Simulation summary

With r²SCAN, we obtain for PtTaSi in Pnma, #62 an interband ε2 (0.5 eV) of 53, an interband ε2 (0.75 eV) of 23, an interband ε2 (1 eV) of 20, an interband ε2 (1.25 eV) of 18, an interband ε2 (1.5 eV) of 23 and an interband ε2 (2 eV) of 19.
With r²SCAN, we obtain for Sn4AuPd3Y2 in P-4m2, #115 an interband ε2 (0.5 eV) of 30, an interband ε2 (0.75 eV) of 31, an interband ε2 (1 eV) of 25, an interband ε2 (1.25 eV) of 19, an interband ε2 (1.5 eV) of 17 and an interband ε2 (2 eV) of 12.
With r²SCAN, we obtain for AuHf2Sb3 in P-4m2, #115 an interband ε2 (3 eV) of 16 and an interband ε2 (5 eV) of 12.
Calculations on V4NbHf in F-43m, #216 with r²SCAN yield an interband ε2 (0.5 eV) of 103, an interband ε2 (0.75 eV) of 58, an interband ε2 (1 eV) of 40, an interband ε2 (1.25 eV) of 35, an interband ε2 (1.5 eV) of 33 and an interband ε2 (2 eV) of 38.